DFT results

## tetragonal Ti$_{2}$Cu$_{3}$(102) (space group No. 129)
DFT-r2SCAN results
E$_{surf}$: 2.35 J m⁻²

## rhombohedral Sm$_{2}$Co$_{5}$Ga$_{2}$(11$\bar{2}$6) (space group No. 166)
DFT-r2SCAN results
E$_{surf}$: 1.58 J m⁻²

## orthorhombic ScTi$_{4}$N$_{6}$(130) (space group No. 63)
DFT-r2SCAN results
E$_{surf}$: 1.57 J m⁻²

## hexagonal Mg$_{13}$In$_{3}$(0001) (space group No. 187)
DFT-r2SCAN results
E$_{surf}$: 0.51 J m⁻²

## monoclinic LuRuO$_{4}$(010) (space group No. 14)
DFT-r2SCAN results
E$_{surf}$: 1.29 J m⁻²

## monoclinic YScO$_{2}$(O$_{2}$) (space group No. 8), (201)-oriented surface
DFT-r2SCAN results
E$_{surf}$: 1.04 J m⁻²

## Zn2Sn2SbP3 (space group C2), (001) surface
r2SCAN+rVV10 results
E$_{surf}$: 0.79 J m⁻²

## ε-niobium mononitride(10$\bar{1}$0) (space group No. 194)
DFT-r2SCAN results
E$_{surf}$: 1.40 J m⁻²